DFT results

When the point defect Mo$_\text{Zr}$ in monoclinic ZrO$_{2}$ (charge 0, spin 1, about C1 symmetry, nucleus: Mo with 7 O at 2.02 to 2.21 Å, part of the defect and with the most spin) is calculated with PBEsol on HSE06 geometries (remark: not checked against measurements), the quadrupole coupling eQVzz/h of ⁹⁵Mo is -3.87 MHz.